Simulation summary

C2H7N3S (P2_1/c) was studied in HSE06, where its computed bandgap energy equals 4.97 eV.
Within HSE06, BaRhPuS3 (Cmcm) is found to have a computed bandgap energy of 0.00 eV.